Calculated properties

YbSb2O4Br (space group P4/mmm); r2SCAN meta-GGA; cell volume per atom 15.7 Å³/atom
monoclinic cobalt(II) pyrovanadate (space group No. 12), (010) facet, 4.2 Å film; r2SCAN meta-GGA; surface energy 0.75 J m⁻²
tetragonal scandium selenide Sc₃Se (space group No. 82), (100) facet, 11.0 Å film; DFT (PBEsol); average DOS within approximately ±0.2 eV of the Fermi level 1.364 states/eV per atom
tetragonal tantalum niobium carbide TaNbC₂ (space group No. 141), (101) facet, 11.9 Å film; OFR2 (remark: doubtful: it includes the strain energy of another functional's geometry); surface energy 2.40 J m⁻²
NiAs-type AlP (space group P63/mmc), (11-20) surface, 10.7 Å film; HSE06 hybrid DFT (remark: doubtful: it includes the strain energy of another functional's geometry); surface energy 0.93 J m⁻²
rhombohedral LaFeO3 (space group R-3c), Ca substituting for La, 25% Ca; DFT (PBEsol); average DOS within approximately ±0.4 eV of the Fermi level 0.501 states/eV per atom; spin polarization around the Fermi energy -61.19 %; net spin magnetisation per cell 11.8 Bohr magnetons; largest local spin magnetic moment μ_spin 2.509 Bohr magnetons
orthorhombic Ca-Y-Zn compound CaYZn₄ (space group No. 71), neutral yttrium vacancy defect (v_Y), 24-atom cell, from the pure elements; r2SCAN+rVV10+SOC; E_f 3.41 eV
cubic Mn-Au-Zn compound MnAu₂Zn (space group No. 225); MS2; average DOS within approximately ±0.4 eV of the Fermi level 0.382 states/eV per atom; spin polarization around the Fermi energy -25.72 %; largest local spin magnetic moment μ_spin 3.877 Bohr magnetons
orthorhombic La₂Sc₂O₄SeS (space group No. 38); MN12-SX; calculated band gap 3.34 eV
monoclinic SrMg₅Te₂Se₄ (space group No. 5); GW (G₀W₀@HSE06); calculated band gap 2.64 eV
tetragonal Ca-Mg-La compound Ca₃Mg₄La (space group No. 123); MACE-MPA-0 (machine-learned potential) (remark: without LO-TO splitting); highest phonon wavenumber at q = 0 (without LO–TO splitting) 196 cm⁻¹
SrCa2LaIr (space group P2/m), Fe substituting for Ir, 1 in 6; BEEF-vdW (remark: doubtful); net spin magnetisation per cell 2.197 Bohr magnetons
HP2-silicon(IV) sulfide, chromium substitutional on silicon (Cr_Si) (site 2 of 3), 1 in 12; DFT-LDA; net spin magnetisation per cell 2 Bohr magnetons; largest local spin magnetic moment μ_spin 1.821 Bohr magnetons
A15 V₃Au (space group No. 223); HSE06 hybrid DFT; average DOS within approximately ±0.4 eV of the Fermi level 0.827 states/eV per atom
η-carbide-type Ti₃Cu₃O, selenium substitutional on oxygen (Se_O), 1 in 4; DFT (PBEsol); energy of substitution 5.14 eV
Ba4Ta2O9 (space group P63/m); r2SCAN+D3(BJ) (remark: doubtful: it includes the strain energy of another functional's geometry); formation energy -3.27 eV/atom
Hf3Ta3NbC7 (space group P1), neutral Ta vacancy (site 3 of 3), 28-atom cell, from the pure elements; r2SCAN+D3(BJ); E_f 6.27 eV
orthorhombic cesium zinc silicide Cs₂ZnSi (space group No. 63), neutral cesium vacancy defect (v_Cs), 32-atom cell; M11 (remark: doubtful); calculated largest gap near EF 3.775 eV; calculated electronic gap between occupied and empty levels 3.775 eV; net spin magnetisation per cell 1 Bohr magnetons
tetragonal Fe-Pt-Ni compound Fe₂Pt₃Ni (space group No. 123), (101) facet, 10.4 Å film; PBEsol+DMFT; long-time d-shell moment in the paramagnet (maximum over sites) 2.845 Bohr magnetons; max. instantaneous d moment 2.988 Bohr magnetons
rhombohedral tantalum vanadium chromium carbide TaVCrC₂ (space group No. 160), nitrogen substitutional on carbon (N_C) (next to 3 Ta and 3 V), 1 in 14; MS0 (remark: doubtful: it includes the strain energy of another functional's geometry); energy of substitution -0.88 eV
orthorhombic V-Pt-Pd compound VPt₂Pd₆ (space group No. 69), copper substitutional on platinum (Cu_Pt), 1 in 6; DFT (PBEsol); average DOS within approximately ±0.4 eV of the Fermi level 0.969 states/eV per atom
Ga7As4Sb3 (space group P1), Ge substituting for Sb (site 1 of 3), 1 in 6; r2SCAN meta-GGA; lattice parameter along the a axis 4.102 angstrom; b 5.848 angstrom; lattice parameter c 14.91 angstrom; average nearest-neighbor distance at the 4-coordinate dopant site 2.444 angstrom; change in average atomic volume -1.668 %
ZrRhSb (space group F-43m); DFT-LDA; calculated band gap 1.20 eV
HgSnBi2 (space group R-3m); OFR2 (remark: doubtful: it includes the strain energy of another functional's geometry); formation energy 0.09 eV/atom